DFT results

HgZnSeI2 (Cm, #8) | r²SCAN | shear modulus: 9 GPa | Young's modulus: 24 GPa